{"compound": "Ni at the Σ5 (310)[001] symmetric tilt grain boundary in bcc Mo", "system": "one solute atom per 0.78 nm²", "method": "PBEsol", "remark": "only its sign in r2SCAN was checked against measurements", "Rice-Wang change in cleavage work per impurity atom (negative when embrittling), impurity at its minimum-energy site on either cleaved surface [eV]": -0.75}
{"compound": "In at the Σ13 (320)[001] symmetric tilt grain boundary in fcc Cu", "system": "one solute atom per 0.69 nm²", "method": "RPBE", "remark": "only its sign in r2SCAN was checked against measurements", "free-surface minus interface segregation energy per solute atom (Rice-Wang, negative = embrittling), with the solute at its as-cleaved surface site [eV]": -0.26}